Within rev-vdW-DF2, SiClCH3* → CH3* + SiCl* on Cu(111) is found to have a carbon-silicon distance in the activated complex (bond being broken) of 2.67 Å, a magnitude of the imaginary frequency at the transition state in the rigid-slab approximation of 139 cm-1, a net Bader charge on the adsorbate in the activated complex of 0.09 e and a ZPVE correction to the forward barrier height of -0.03 eV. an adlayer of NH2 on Si-terminated C49-TiSi2(021) (axes a < c < b) (1.36 nm² cell) was studied in r²SCAN+rVV10//rev-vdW-DF2 (remark: not checked against measurements; the surface itself rearranges), where its average formation energy per adsorbate with respect to NH3 and H2 gases, 11.1 adsorbates/nm² equals -0.71 eV, its average formation energy per adsorbate with respect to NH3 and H2 gases, 11.8 adsorbates/nm² equals -0.65 eV, its average formation energy per adsorbate with respect to NH3 and H2 gases, 12.5 adsorbates/nm² equals -0.56 eV and its average formation energy per adsorbate with respect to NH3 and H2 gases, 14.7 adsorbates/nm² equals -0.38 eV. Within r2SCAN, Sn-doped InGaZnO4 (R3m, 6.25% of Zn sites, 7.7×10²⁰ cm⁻³) (crystal with Ga and Zn in separate layers, periodic array of neutral dopants, at the undoped r2SCAN lattice, no spin-orbit coupling) (remark: not checked against measurements; its carriers just fill a band of the ordered array, and might be free in a random alloy) is found to have a calculated doping-induced change in the separation of the host-like conduction and valence band edges of -0.102 eV. gaseous C8H11 (SMILES [CH]1/C=C\CC/C=C\C1) was studied in ωB97M-V//ωB97X-D3(BJ) (remark: not checked against measurements), where its AIE equals 6.75 eV. Within r2SCAN, migration of the Cu_Ta–Vac_Ta pair in cubic Ta (Im-3m) (path: the lowest for long-range travel) is found to have an E_mig of 1.15 eV. Within LDA, wurtzite AlN with B on 16.7% of the cation sites, with the dopants confined to every second basal plane (stress-free, Al40B8N48 cell) (remark: the same calculation in r2SCAN+rVV10 missed its lab check) is found to have an in-plane optical dielectric constant (perpendicular to c) of 4.64 and an ion-clamped dielectric constant parallel to c of 4.79. the reaction OSiO* → SiO* + O* on Ni/Si-terminated NiSi(111) was studied in harmonic transition-state theory on RPBE//rev-vdW-DF2 (remark: the barrier may be too low, as DFT didn't follow the whole path), where its log10(k1/s⁻¹), forward step, T = 200 °C equals 8.2, its log10(k1/s⁻¹), forward step, T = 300 °C equals 9.0, its log10(k1/s⁻¹), forward step, T = 400 °C equals 9.5 and its 300 °C reverse rate constant per site at unit coverages, log10(k/s⁻¹) equals 6.9. Within r²SCAN+rVV10, the etch step CH3F(g) → CH3 (on 1 O) + F (on 1 In and 1 Zn) (CH3F breaking its C-F bond) on a-InGaZnO4 surface, no adsorbates (1.16 nm² cell) (remark: one patch of a glass that a learned potential made) is found to have a r(F-C) at the TS, bond broken of 2.01 Å and a lower limit of the imaginary vibrational frequency at the transition state of 482 cm-1. an isolated pair of neutral Lu and Pt atoms (lowest electronic state found, head-on collision, by centre-of-mass energy) was studied in scalar-relativistic PBE0 (remark: not checked against measurements; lacks spin-orbit coupling, which matters here), where its r_min(E = 1 eV) equals 1.779 Å, its r_min(E = 3 eV) equals 1.727 Å, its r_min(E = 10 eV) equals 1.608 Å, its r_min(E = 30 eV) equals 1.435 Å and its r_min(E = 100 eV) equals 1.203 Å. an interstitial O2 molecule in amorphous In-Ga-Zn oxide (In:Ga:Zn = 1:3:2) (at a site beside a void where it rests at charge 0 as a triplet O2 molecule, with O bonded to no metal, and O bonded to no metal, Fermi level at the conduction band minimum, against O2 gas) was studied in HISS (remark: a learned potential made the glass; not checked against measurements, and a related check on crystals missed; without dispersion; one site in one model), where its E_f (q = 0) equals 1.06 eV, its E_f (q = -1) equals -0.06 eV and its E_f (q = -2) equals -0.86 eV. (001)-oriented polar orthorhombic Hf0.5Zr0.5O2 (space group Pca2_1) between short-circuited (110)-oriented tungsten electrodes (8 cation planes thick, ordered alloy, bcc W strained to fit the film, abrupt single-domain model, polarization counted from cubic fluorite, with 1/2 O removed for each outermost cation at its top interface, polarized toward the top interface, at the interface that the polarization points toward) was studied in r²SCAN+rVV10 (remark: not checked against measurements; the film reconstructed here), where its d(outermost film cations–first electrode plane) equals 2.47 Å, its buckling of the first electrode layer equals 0.28 Å, its areal Bader charge density of the nearer half of the electrode equals -2.57 e/nm², its average atoms-in-molecules (AIM) charge q(O) of the film's outermost oxygen equals -1.28 e and its signed distance from the film's outermost cation plane to its outermost oxygen atom (outward positive) equals 0.77 Å. Within transition-state theory on HSE06-D3(BJ)//r²SCAN+rVV10, triisobutylaluminium adsorbed on methyl-functionalized amorphous SiO2 (model of SiOCH) with 2.8 Si-CH3/nm² and 1.4 OH/nm² (1.45 nm² cell, gas at 10 Pa) (remark: not checked against measurements; crowded by its periodic images; one patch of a glass that a learned potential made; the slab may have a lower form) is found to have a log10(equilibrium coverage) of the molecularly adsorbed species at 250 °C, as a fraction of sites and with reactions neglected of -3.3.